Computed values

compound & symmetry & case & method & volume [Å³ per atom] \\
\hline
ordered Hf$_{0.25}$Ti$_{0.75}$O$_2$ & Immm & +0.75% biaxial strain in the (001) plane & PBEsol & 11 \\
MnZnTe$_2$ & Pmmm & +1.5% biaxial strain in the (010) plane & PBEsol & 23 \\